Formula, Symmetry, Case, Theory, Result
TlI2, P21/c, -, HSE06, calculated band gap E_g 1.7 eV
Ag2PdO3, Cm, "temperature: 900, bands: hse06, carriers: electrons, doping: 19", "AMSET without the carriers' screening of phonons (r²SCAN's bands fitted to HSE06's, with spin-orbit coupling)", AMSET thermopower at n = 10¹⁹ cm⁻³ and T = 900 K -469 uV/K